Simulation summary

Q: What does RPBE on r²SCAN geometries give for Sn substituting for Pd in amorphous Pd₈₀Si₂₀ (mean over sites) (remark: not checked against measurements; a learned potential made the glass; some hops differ from the host atom's; sites were chosen for an easy hop of the host's atom)?
A: The binding energy to a neighboring Pd vacancy (positive = attractive) is 0.23 eV.